Computed values

When gaseous WO2Cl2 (name: dichlorodioxotungsten) is calculated with binary-encounter-Bethe (BEB) theory on G0W0 levels//ωB97X-D3(BJ) (remark: not checked against measurements), the total electron-impact ionization cross section at 15 eV is 0.937 Å², the total electron-impact ionization cross section at 20 eV is 4.04 Å², the total electron-impact ionization cross section at 30 eV is 8.32 Å², the total electron-impact ionization cross section at 50 eV is 12.1 Å², the total electron-impact ionization cross section at 70 eV is 13.2 Å² and the total electron-impact ionization cross section at 100 eV is 13.1 Å².